First-principles data

| formula | space group | case | method | remark | result |
|---|---|---|---|---|---|
| orthorhombic SrPdIn | No. 62 | - | DFT-PBEsol | - | density of states N(E) averaged over approximately E_F ± 0.4 eV 0.517 states/eV per atom |
| cubic BaSrCaFeO6 | No. 216 | magnesium-for-calcium substitution, 1 in 4 | DFT-r2SCAN | - | density of states N(E) averaged over approximately E_F ± 0.4 eV 0.347 states/eV per atom; spin polarisation in the vicinity of the Fermi level -85.75 %; net spin magnetic moment per cell 16 μB; maximum local spin moment 2.388 μB |
| alpha-tantalum hemicarbide | - | sulfur-for-carbon substitution, 1 in 9 | SG4 | - | density of states N(E) averaged over approximately E_F ± 0.4 eV 0.332 states/eV per atom |
| monoclinic Ta2NbRu4Co5 | No. 6 | - | HISS | - | density of states N(E) averaged over approximately E_F ± 0.4 eV 0.564 states/eV per atom |
| YbCuAl2 | C2/m | Sc substituting for Yb (20-fold site), 1 in 9 | N12 | - | density of states N(E) averaged over approximately E_F ± 0.4 eV 0.428 states/eV per atom |
| CaBe2Ge2-type YIr2Si2 | - | neutral vacancy on the silicon sublattice (5-fold site), 30-atom cell | DFT-PBEsol | - | density of states N(E) averaged over approximately E_F ± 0.4 eV 0.512 states/eV per atom |
| orthorhombic Ba3Mg4Au4 | No. 71 | neutral boron in an interstitial position, 33-atom cell | DFT-HSE06 | - | density of states N(E) averaged over approximately E_F ± 0.4 eV 0.476 states/eV per atom |
| orthorhombic CuCoSnSe4 | No. 74 | - | DFT-PBEsol | - | density of states N(E) averaged over approximately E_F ± 0.4 eV 0.377 states/eV per atom |
| UIr2 | Fd-3m | - | DFT-PBEsol | - | density of states N(E) averaged over approximately E_F ± 0.4 eV 1.764 states/eV per atom; spin polarisation in the vicinity of the Fermi level 33.76 %; maximum local spin moment 1.087 μB |
| tetragonal Sr2AuZn4Al3 | No. 115 | - | DFT-HSE06 | - | density of states N(E) averaged over approximately E_F ± 0.4 eV 0.365 states/eV per atom |
| CaF2-type nickel disilicide | - | indium-for-nickel substitution, 1 in 16 | DFT-HSE06 | doubtful | density of states N(E) averaged over approximately E_F ± 0.4 eV 0.271 states/eV per atom |
| tetragonal Ag4SnSe5 | No. 87 | - | DFT-PBEsol | - | density of states N(E) averaged over approximately E_F ± 0.4 eV 0.478 states/eV per atom |